Calculated properties

A surface Si atom (bonded to 4 Si; 1.3 Å below the surface's top heavy atom; one of 9 alike) of bare Si(111), with adatoms and rest atoms (2×2) was studied in r2SCAN on r2SCAN+rVV10 geometries (remark: the real surface's full reconstruction is left out), where its net Bader charge of the silicon atom in the ground state equals -0.15 e and its final-state Bader charge of Si, including the core-hole charge equals -1.21 e.

Within r2SCAN on r2SCAN+rVV10 geometries, a surface Si atom (bonded to 4 Ni and Si, and to F of the adsorbate; level with the adsorbate-free surface's top heavy atom) beside intact adsorbed WF6 on bare NiSi(010), in the setting Pnma, whose b is the shortest axis (coverage 0.89 per nm²) (remark: the thin slab distorts; the surface is metastable, as it has a lower form; partly dissociated, with a bond stretched by over 18%; at best metastable, as a reacted form is lower) is found to have a net Bader charge of the silicon atom in the ground state of 0.91 e and a final-state Bader charge of Si, including the core-hole charge of 0.25 e.

Within r2SCAN meta-GGA, interstitial H in α-quartz SiO2 (space group P3221) (charge +1, atom: Si with 4 O at 1.58 to 1.76 Å, 2.3 Å from the defect) is found to have a net Bader charge on Si in the ground state of 3.22 e and a defect-induced change in the Bader charge on silicon of -0.01 e.

Within r2SCAN meta-GGA, a vacancy of N in β-Si3N4 (space group P63/m) (charge -1, on the N site with 3 Si at 1.73 to 1.74 Å) (remark: the vacancy's electrons may be shared out unevenly) is found to have a q$_{Bader}$(Si) for one atom 3.1 Å from the defect center of 3.08 e, a q$_{Bader}$(Si) for one atom 3.2 Å from the defect center of 3.07 e, a mean Bader charge on 2 N atoms at 3.2 Å from the defect centre of -2.31 e and a mean Bader charge on 2 Si atoms at 4.5 Å from the defect centre of 3.09 e.